Calculated properties

Q: What does DFT (PBE) give for monoclinic HfNbO₈W₂ (#10) (remark: doubtful: it includes the strain energy of another functional's geometry)?
A: The ΔH_f is -2.29 eV per atom.

Q: What does PET-OMat-S (machine-learned potential) give for monoclinic GeIrPt₃Si₃ (#6)?
A: The ΔH_f is -0.63 eV per atom.

Q: What does SevenNet-l3i5 (machine-learned potential) give for ZrGeO4 (P-4m2)?
A: The ΔH_f is -2.22 eV per atom.

Task: estimate the PET-OMat-S (machine-learned potential) result for tetragonal Co₄Mn₅Ni (#123).
Answer: ΔH_f -0.06 eV per atom

Q: What does rev-vdW-DF2 give for AlTlNP (P3m1)?
A: The ΔH_f is -0.23 eV per atom.

Task: estimate the DFT (PBEsol) result for cubic C₃Hf₄N (#221).
Answer: ΔH_f -1.32 eV per atom

Task: estimate the DFT (LDA) result for rhombohedral Ir₃NiSi₄ (#146) (remark: doubtful: it includes the strain energy of another functional's geometry).
Answer: ΔH_f -0.58 eV per atom

Q: What does optB88-vdW give for hexagonal MoSeTe (#187)?
A: The ΔH_f is -0.42 eV per atom.